Calculated properties

With PBEsol, with the gap widened to HSE06's, we obtain for Bi2OS2 (P4/nmm) (carriers: holes) an optical dielectric constant ε$_∞$ with the gap opened to match HSE06 of 14.7 and a static permittivity ε$_s$ (HSE06-corrected band gap) of 145.2.
Calculations on Be$_5$Te$_4$S (I-4) (carriers: holes) with PBEsol, with the gap widened to HSE06's yield an optical dielectric constant ε$_∞$ with the gap opened to match HSE06 of 6.5 and a static permittivity ε$_s$ (HSE06-corrected band gap) of 7.9.